formula, symmetry, method, mean atomic volume [Å³ per atom]
Mg5Ti3, I4/mmm, r²SCAN, 19.7